## Ti2AlB2 [P-6m2], compare: mixture
DFT (PBE) results
band gap in PBE: 0.00 eV